According to DFT-PBEsol, NaCl-type caesium hydride (remark: without LO-TO splitting) has a top zone-centre optical mode of 402 cm^-1.
In the lab, Ni (fcc, Fm-3m) shows an ordered moment of 0.6 μB (for Ni, 0 K, neutron diffraction). According to DFT-PBEsol, bcc nickel has a near-Fermi-level density of states (DOS, window half-width ≈ 0.2 eV) of 1.656 states/eV per atom, a mean Fermi speed of 2.692 10⁵ m/s, a degree of spin polarisation around E_F of -60.81 % and a highest spin magnetic moment among all atomic sites of 0.540 μ_B.